DFT results

We ran HSE06 ΔSCF on r2SCAN+rVV10 geometries on a surface Hf atom (bonded to 6 O, and to Cl of the adsorbate; 1.3 Å below the adsorbate-free surface's top heavy atom; one of 4 alike) beside reacted SiCl4 (split into Cl3Si (on Hf and O) and Cl (on Hf)) on bare (-111) surface of monoclinic HfO2 (coverage = 0.76/nm2) (remark: its lab check passed, but had no case like this; other products may be lower; less sure for a transition metal in a compound) and found that its core-level Hf 4f7/2 binding-energy shift (relative to the substrate's own line) is 0.13 eV.